An arsenic-on-lead substitution (As_Pb) in α-lead(II) oxide (P4/nmm, tetragonal) (1 out of 16) was studied in SCAN+rVV10 (remark: doubtful: it includes the strain energy of another functional's geometry), where its energy of substitution equals 1.09 eV.
Within SevenNet-0 (machine-learned potential), a boron-on-germanium substitution (B_Ge) in stannite copper cadmium germanium selenide (I4̄2m, tetragonal) (1 out of 8) is found to have an energy of substitution of 0.81 eV.
Within LDA, a silicon-on-aluminum substitution (Si_Al) in In₂GaAlAs₄ (P3m1, trigonal) (1 out of 4) (remark: doubtful: it includes the strain energy of another functional's geometry) is found to have an energy of substitution of 1.47 eV.
Within r²SCAN+SOC, a niobium-on-germanium substitution (Nb_Ge) in A15 V₃Ge (Pm3̄n, cubic) (1 out of 8) (remark: doubtful: it includes the strain energy of another functional's geometry) is found to have an energy of substitution of 1.70 eV.
A cobalt-on-copper substitution (Co_Cu) in 2H-YCuO₂ (1 out of 8) was studied in GGA-PBEsol, where its energy of substitution equals 0.99 eV.
Within GGA-PBEsol, a zinc-on-magnesium substitution (Zn_Mg) (site 1 of 3) in Mg₃Cd₃S₄Te₂ (Cm, monoclinic) (1 out of 9) is found to have an energy of substitution of 1.33 eV.
Within optB88-vdW, a zinc-on-magnesium substitution (Zn_Mg) in MgYRh (Pnma, orthorhombic) (1 out of 8) (remark: doubtful: it includes the strain energy of another functional's geometry) is found to have an energy of substitution of -0.54 eV.
A cadmium-on-gallium substitution (Cd_Ga) (site 3 of 3) in InGa₅Sb₆ (P4̄m2, tetragonal) (1 out of 10) was studied in r²SCAN+SOC (remark: doubtful: it includes the strain energy of another functional's geometry), where its energy of substitution equals 0.65 eV.
Within SevenNet-l3i5 (machine-learned potential), a nitrogen-on-oxygen substitution (N_O) (next to 4 Gd) in gadolinium titanate (Gd₂Ti₂O₇) (Fd3̄m, cubic) (1 out of 28) is found to have an energy of substitution of 4.99 eV.
An antimony-on-germanium substitution (Sb_Ge) (site 1 of 4) in LaYNi₂Ge₄ (C2, monoclinic) (1 out of 16) was studied in PET-OMat-S (machine-learned potential), where its energy of substitution equals 0.42 eV.
Within r²SCAN, a sulfur-on-arsenic substitution (S_As) (8-fold site) in Nb₄Rh₅As₅ (I4̄, tetragonal) (1 out of 15) is found to have an energy of substitution of 0.56 eV.
Within r²SCAN, a platinum-on-cobalt substitution (Pt_Co) (4-fold site) in Hf₂Co₁₂Si₇ (P6̄, hexagonal) (1 out of 24) is found to have an energy of substitution of -0.31 eV.
A phosphorus-on-tellurium substitution (P_Te) (site 2 of 3) in Sc₅Te₈ (C2/m, monoclinic) (1 out of 16) was studied in GGA-PBEsol, where its energy of substitution equals 1.58 eV.
Within HSE06+D3(BJ), Sb substituting for Ge (next to 1 Ge and 3 P) in Ge3AsP2 (C2/m) (1 in 18) (remark: doubtful: it includes the strain energy of another functional's geometry) is found to have an energy of substitution of 1.56 eV.
Mg substituting for Zn in TiFe4Zn (F-43m) (1 in 4) was studied in r²SCAN+rVV10 (remark: doubtful: it includes the strain energy of another functional's geometry), where its energy of substitution equals 0.17 eV.
Within TM, a niobium-on-zirconium substitution (Nb_Zr) in Mg₃Zr₂ (R3̄m, rhombohedral) (1 out of 14) (remark: doubtful: it includes the strain energy of another functional's geometry) is found to have an energy of substitution of 0.63 eV.
Within vdW-DF, a hafnium-on-scandium substitution (Hf_Sc) in CrB-type scandium monosilicide (1 out of 14) (remark: doubtful: it includes the strain energy of another functional's geometry) is found to have an energy of substitution of 0.27 eV.
A silver-on-gold substitution (Ag_Au) in Mg₂YAu₂ (I4/mmm, tetragonal) (1 out of 10) was studied in MS0 (remark: doubtful: it includes the strain energy of another functional's geometry), where its energy of substitution equals 1.10 eV.
Within MS0, an arsenic-on-silicon substitution (As_Si) (next to 2 Ge and 2 Sn) in ordered Sn₀.₃₇₅Ge₀.₃₇₅Si₀.₂₅ (Pmm2, orthorhombic) (1 out of 8) (remark: doubtful: it includes the strain energy of another functional's geometry) is found to have an energy of substitution of -0.01 eV.
Within r²SCAN, Ga substituting for Al in Y2Cu3Zn4Al (P-4m2) (1 in 4) is found to have an energy of substitution of -0.06 eV.
Cu substituting for Ru in RuNi7 (Fm-3m) (1 in 4) was studied in MACE-MPA-0 (machine-learned potential), where its energy of substitution equals -0.69 eV.
A tantalum-on-yttrium substitution (Ta_Y) in YCo₂Ga₂ (I4/mmm, tetragonal) (1 out of 5) was studied in HSE, where its energy of substitution equals 2.89 eV.
Within rev-vdW-DF2, a lithium-on-copper substitution (Li_Cu) in Ca₄Cu (P1̄, triclinic) (1 out of 6) is found to have an energy of substitution of 0.48 eV.
Within AM05, a selenium-on-phosphorus substitution (Se_P) in K₂AuP (Cmcm, orthorhombic) (1 out of 8) (remark: doubtful: it includes the strain energy of another functional's geometry) is found to have an energy of substitution of -0.31 eV.